Crystal	Functional	Result
Ca(pyrazine)2GeF6	PBE-D4	free diameter at the neck 4.09 Å; binding of CO2 29.5 kJ/mol; binding of C2H2 41.8 kJ/mol
coordination polymer [Zn(SiF6)(pyrazine)(aminopyrazine)]_n	r2SCAN-D4 geometry with van der Waals radii	free diameter at the neck 3.03 Å